compound & symmetry & system & functional & remark & result \\
\hline
NiSi2 & Fm-3m & free-standing 4.97 nm thick (111) film, 48 atomic layers, both faces Si-terminated and cut 0.78 Å above the next Ni layer & RPBE on rescaled r2SCAN geometries & not checked against measurements & E − E_bulk per atom at 0 K 0.030 eV atom⁻¹; energy relative to bulk, normalised to the nominal surface area (T = 0 K) 0.89 J/m^2 \\
rhodium & Fm-3m & isolated [100] nanowire with a diameter of 1.21 nm, made, periodic cell containing 32 atoms & PBEsol on rescaled r2SCAN geometries & not checked against measurements & E − E_bulk per atom at 0 K 0.843 eV atom⁻¹; energy relative to bulk, normalised to the nominal surface area (T = 0 K) 3.02 J/m^2 \\
palladium silicide & P-62m & isolated [0001] nanowire with a diameter of 0.79 nm, made, 12-atom Pd₈Si₄ repeat unit & r²SCAN & not checked against measurements & E − E_bulk per atom at 0 K 0.867 eV atom⁻¹; energy relative to bulk, normalised to the nominal surface area (T = 0 K) 1.93 J/m^2 \\
dinickel silicide & Pnma & freestanding 0.49 nm (100) film, atomic layers: 12, termination: Ni on both faces, as-cut spacing to next Ni layer: 0.63 Å & PBEsol on rescaled r2SCAN geometries & not checked against measurements & E − E_bulk per atom at 0 K 0.569 eV atom⁻¹; energy relative to bulk, normalised to the nominal surface area (T = 0 K) 2.12 J/m^2 \\
MoSi2 & I4/mmm & free-standing 1.28 nm diameter [001] nanowire, 75 atoms per repeat, as Mo25Si50 & PBEsol on rescaled r2SCAN geometries & not checked against measurements & E − E_bulk per atom at 0 K 0.671 eV atom⁻¹; energy relative to bulk, normalised to the nominal surface area (T = 0 K) 2.58 J/m^2 \\
titanium monosilicide & Pnma & freestanding 0.91 nm (010) film, number of atomic layers N = 5 & r²SCAN & not checked against measurements & E − E_bulk per atom at 0 K 0.406 eV atom⁻¹; energy relative to bulk, normalised to the nominal surface area (T = 0 K) 2.00 J/m^2 \\
WC & P-6m2 & free-standing 1.75 nm thick (11-20) film, 12 atomic layers & r²SCAN & not checked against measurements; magnetic here, unlike the bulk, perhaps spuriously & E − E_bulk per atom at 0 K 0.298 eV atom⁻¹; energy relative to bulk, normalised to the nominal surface area (T = 0 K) 4.00 J/m^2 \\
ruthenium aluminide & Pm-3m & freestanding 0.45 nm (100) film, 3-layer slab, Al-terminated on both sides & PBEsol on rescaled r2SCAN geometries & not checked against measurements & E − E_bulk per atom (0 K, μ of excess atoms set to that of metallic Al) 0.412 eV atom⁻¹; surface energy per nominal area at 0 K (excess atoms referenced to Al metal) 1.12 J/m^2 \\
nickel monoaluminide & Pm-3m & isolated [111] nanowire with a diameter of 0.65 nm, made, 14-atom Al₇Ni₇ repeat unit & PBEsol on rescaled r2SCAN geometries & not checked against measurements & E − E_bulk per atom at 0 K 1.009 eV atom⁻¹; energy relative to bulk, normalised to the nominal surface area (T = 0 K) 2.24 J/m^2 \\
titanium aluminide & P4/mmm & freestanding 0.42 nm (110) film, hkl in the 4-atom cell basis, number of atomic layers = 3, both surfaces terminated by Al & r²SCAN & not checked against measurements & E − E_bulk per atom (0 K, μ of excess atoms set to that of metallic Al) 0.636 eV atom⁻¹; surface energy per nominal area at 0 K (excess atoms referenced to Al metal) 1.34 J/m^2 \\
Cu & Fm-3m & free-standing 0.18 nm thick (100) film, 1 atomic layer & RPBE on rescaled r2SCAN geometries & not checked against measurements & E − E_bulk per atom at 0 K 1.021 eV atom⁻¹; energy relative to bulk, normalised to the nominal surface area (T = 0 K) 1.21 J/m^2 \\
PtAl & P2₁3 & freestanding 0.98 nm (100) film, thickness 8 atomic layers, two mixed Al/Pt surfaces, each cut 0.92 Å above the underlying Al/Pt layer & RPBE on rescaled r2SCAN geometries & not checked against measurements & E − E_bulk per atom at 0 K 0.235 eV atom⁻¹; energy relative to bulk, normalised to the nominal surface area (T = 0 K) 1.23 J/m^2 \\
Os & P63/mmc & free-standing 2.12 nm diameter [2-1-10] nanowire, 69 atoms per repeat & PBEsol on rescaled r2SCAN geometries & not checked against measurements & E − E_bulk per atom at 0 K 0.641 eV atom⁻¹; energy relative to bulk, normalised to the nominal surface area (T = 0 K) 3.91 J/m^2 \\
Pt & Fm-3m & free-standing 1.36 nm thick (111) film, 6 atomic layers & r2SCAN on rescaled PBEsol geometries & not checked against measurements & E − E_bulk per atom at 0 K 0.234 eV atom⁻¹; energy relative to bulk, normalised to the nominal surface area (T = 0 K) 1.67 J/m^2 \\
niobium & Im-3m & isolated [111] nanowire with a diameter of 1.73 nm, made, periodic cell containing 37 atoms & PBEsol on rescaled r2SCAN geometries & not checked against measurements & E − E_bulk per atom at 0 K 0.623 eV atom⁻¹; energy relative to bulk, normalised to the nominal surface area (T = 0 K) 2.41 J/m^2 \\
cobalt monosilicide & P2₁3 & isolated [111] nanowire with a diameter of 0.59 nm, made, 20-atom Co₁₀Si₁₀ repeat unit & RPBE on rescaled r2SCAN geometries & not checked against measurements & E − E_bulk per atom at 0 K 1.050 eV atom⁻¹; energy relative to bulk, normalised to the nominal surface area (T = 0 K) 2.30 J/m^2 \\
vanadium disilicide & P6₂22 & freestanding 0.21 nm (0001) film, 1 monolayer & RPBE on rescaled r2SCAN geometries & not checked against measurements & E − E_bulk per atom at 0 K 1.395 eV atom⁻¹; energy relative to bulk, normalised to the nominal surface area (T = 0 K) 1.84 J/m^2 \\
CoSi2 & Fm-3m & free-standing 0.75 nm thick (110) film, 4 atomic layers & PBEsol on rescaled r2SCAN geometries & not checked against measurements & E − E_bulk per atom at 0 K 0.413 eV atom⁻¹; energy relative to bulk, normalised to the nominal surface area (T = 0 K) 1.99 J/m^2 \\
rhodium aluminide & Pm-3m & isolated [110] nanowire with a diameter of 1.2 nm, made, 36-atom Al₁₈Rh₁₈ repeat unit & r²SCAN & not checked against measurements & E − E_bulk per atom at 0 K 0.703 eV atom⁻¹; energy relative to bulk, normalised to the nominal surface area (T = 0 K) 2.56 J/m^2 \\
molybdenum & Im-3m & freestanding 2.23 nm (110) film, number of atomic layers N = 10 & RPBE on rescaled r2SCAN geometries & not checked against measurements & E − E_bulk per atom at 0 K 0.236 eV atom⁻¹; energy relative to bulk, normalised to the nominal surface area (T = 0 K) 2.66 J/m^2 \\
tantalum & Im-3m & freestanding 0.66 nm (100) film, number of atomic layers N = 4 & r²SCAN & not checked against measurements & E − E_bulk per atom at 0 K 0.988 eV atom⁻¹; energy relative to bulk, normalised to the nominal surface area (T = 0 K) 2.89 J/m^2 \\
cobalt & Fm-3m & freestanding 1.4 nm (111) film, number of atomic layers N = 7 & PBEsol & not checked against measurements & E − E_bulk per atom at 0 K 0.230 eV atom⁻¹; energy relative to bulk, normalised to the nominal surface area (T = 0 K) 2.48 J/m^2 \\
titanium nitride & Fm-3m & isolated [111] nanowire with a diameter of 0.94 nm, made, 54-atom Ti₂₇N₂₇ repeat unit & PBEsol on rescaled r2SCAN geometries & not checked against measurements & E − E_bulk per atom at 0 K 0.786 eV atom⁻¹; energy relative to bulk, normalised to the nominal surface area (T = 0 K) 3.17 J/m^2 \\
tungsten & Im-3m & isolated [110] nanowire with a diameter of 1.04 nm, made, periodic cell containing 24 atoms & PBEsol on rescaled r2SCAN geometries & not checked against measurements & E − E_bulk per atom at 0 K 1.501 eV atom⁻¹; energy relative to bulk, normalised to the nominal surface area (T = 0 K) 3.97 J/m^2 \\